Computed values

Task: estimate the LAK ΔSCF on r2SCAN geometries result for an O atom (neighbours Zn at 1.88 Å (which has 3 O), Zn at 1.94 Å (3 O), Zn at 1.94 Å (4 O), Zn at 2.07 Å (5 O); 2.75 Å from the defect) at an O vacancy holding one H (charge +1; as H on metal; the missing O was bonded to 2 In and 1 Zn; nearest metals Zn at 1.8 Å, In at 2.1 Å, Zn at 2.7 Å, In at 2.7 Å and Zn at 2.9 Å) in a-InZnO (In:Zn = 1:3) (remark: not checked against measurements; a learned potential made the glass; includes a lasting rearrangement of the glass; without the cell's charged background, about 0.2 eV higher per unit of positive charge).
Answer: O 1s chemical shift in binding energy, referenced to the average of all O sites in the defect-free film 0.37 eV